r²SCAN gives Ti segregant at the Σ3 (111)[1-10] STGB in bcc Mo (solute swapped for a Mo atom 3.8 Å from the plane of the boundary, one per 0.69 nm² of boundary area) (remark: this method missed its lab check) a segregation energy from a substitutional site in bulk Mo (negative if bound) of 0.18 eV.